crystal  case  theory  r_min(F–Cu) measured from the solute [Å]  atoms-in-molecules (AIM) charge of the F solute atom [e]  Voronoi polyhedral volume of the F solute atom [Å3]
F-doped Σ7 (321)[-111] symmetric tilt grain boundary in fcc Cu  most favorable segregation site, 1 solute per 0.96 nm²  r2SCAN meta-GGA  2.10  -0.77  11.5